We ran hybrid DFT (HSE06) on beta-tungsten monoboride and found that its DOS near E_F (about ±0.2 eV) is 0.300 states/eV per atom and its average Fermi velocity is 8.548 10⁵ m/s.

When Sc2CuPd in Fm-3m is calculated with rSCAN, the DOS near E_F (about ±0.2 eV) is 0.669 states/eV per atom and the average Fermi velocity is 5.473 10⁵ m/s.

When A15 AlV3 (+1.5% uniaxial strain along [110], other dimensions held) is calculated with DFT (r2SCAN), the DOS near E_F (about ±0.2 eV) is 1.201 states/eV per atom, the degree of spin polarisation around E_F is -22.37 % and the highest spin magnetic moment among all atomic sites is 0.463 μB.

We ran EV93 on cadmium nitride in P-3m1 (on the lattice of Ca3N2) and found that its DOS near E_F (about ±0.2 eV) is 0.110 states/eV per atom.

When GaAlIn2N2Sb2 in Pm is calculated with DFT-PBEsol, the DOS near E_F (about ±0.2 eV) is 0.174 states/eV per atom, the polycrystalline shear modulus in the Voigt-Reuss-Hill approximation is 13.86 GPa, the Young's modulus E in the Hill approximation is 37.65 GPa, the Poisson's ratio (Voigt–Reuss–Hill average) is 0.358, the polycrystalline longitudinal elastic wave velocity v_l is 3.306 km/s and the polycrystalline shear wave velocity is 1.556 km/s.

When CoMoEuP2 in I-4m2 is calculated with PBEsol+SOC, the DOS near E_F (about ±0.2 eV) is 1.203 states/eV per atom, the highest spin magnetic moment among all atomic sites is 6.427 μB and the magnitude of the largest atomic orbital magnetic moment is 0.358 μB.

When V2TiSiC4 in P3m1 is calculated with DFT-PBEsol, the DOS near E_F (about ±0.2 eV) is 0.519 states/eV per atom.

When In4NAs3 in Amm2 is calculated with MS2, the DOS near E_F (about ±0.2 eV) is 0.146 states/eV per atom.